Calculated properties

Within r2SCAN, rhombohedral LiBH4 [R3m, no. 160] is found to have a magnetic moment per atom of 0.0 Bohr magnetons per atom.

monoclinic LiAl(CO3)2 [C2/c, no. 15] was studied in r²SCAN+rVV10, where its cell volume per atom equals 9 Å³/atom.

tetragonal KAlSiS4 [P4/nbm, no. 125] was studied in r2SCAN, where its cell volume per atom equals 26 Å³/atom.

Within an optimally tuned hybrid with spin-orbit coupling, monoclinic potassium calcium yttrium selenide (K3Ca2Y3Se8) [Pm, no. 6] is found to have a calculated energy band gap of 2.9 eV.

Within r2SCAN, triclinic calcium hafnium oxide (Ca2Hf5O12) [P-1, no. 2] is found to have a magnetic moment per atom of 0.0 Bohr magnetons per atom.

hexagonal Co(OH)Cl [P63mc, no. 186] was studied in r²SCAN+rVV10, where its cell volume per atom equals 12 Å³/atom.

cubic lead aluminum tantalum oxide (Pb2AlTaO6) [Fm-3m, no. 225] was studied in r2SCAN, where its density equals 9.88 g/cm³, its formation energy ΔE_cp relative to the most competing phases equals 45 meV atom⁻¹ and its cohesive energy E_c equals 5.85 eV atom⁻¹.

Within r2SCAN, hexagonal calcium zinc germanide (CaZnGe) [P-6m2, no. 187] is found to have a cell volume per atom of 22 Å³/atom.

Within r2SCAN, tetragonal gadolinium titanium silicide (GdTiSi) [P4/nmm, no. 129] is found to have a density of 6.15 g/cm³, a formation energy ΔE_cp relative to the most competing phases of -23 meV atom⁻¹, a cohesive energy E_c of 5.17 eV atom⁻¹ and a density of states at the Fermi level of 0.66 per eV per atom.

Within r2SCAN, rhombohedral lithium beryllium arsenide (Li4BeAs2) [R3m, no. 160] is found to have a magnetic moment per atom of 0.0 Bohr magnetons per atom.

Within PBE, SiC [Aem2] is found to have a calculated smallest valence-to-conduction band separation at the same k-point of 2.85 eV. In experiments on SiC (3C, F-43m), the smallest direct gap is 6.0 eV (298 K).

orthorhombic Os-Ir compound OsIr [Pmma, no. 51] was studied in PBE, where its density equals 22.09 g/cm³, its formation energy ΔE_cp relative to the most competing phases equals 21 meV atom⁻¹, its cohesive energy E_c equals 7.85 eV atom⁻¹ and its density of states at the Fermi level equals 0.83 per eV per atom.

Within HSE06, CdI2-type PbI2 is found to have a calculated smallest valence-to-conduction band separation at the same k-point of 3.09 eV. As measured, PbI2 (P-3m1) has a band gap of 2.32 eV (hexagonal, 298 K).

Within r2SCAN, orthorhombic rubidium tantalum tungsten oxide (RbTaWO6) [Imma, no. 74] is found to have a magnetic moment per atom of 0.0 Bohr magnetons per atom.

Within r2SCAN, hexagonal Nb-Rh-Be compound NbRhBe [P-62m, no. 189] is found to have a cell volume per atom of 13 Å³/atom.

monoclinic YSb3F12 [Cm, no. 8] was studied in r²SCAN+D3, where its density equals 4.80 g/cm³ and its formation energy ΔE_cp relative to the most competing phases equals 52 meV atom⁻¹.